Computed values

## Ge4SeS3 (space group P-1), interstitial Na atom, chemically ordered alloy
r²SCAN+rVV10 results
remark: the guest may have taken a host atom's site; this charge state isn't settled
minimum Na–S interatomic distance in charge state -1: 2.72 Å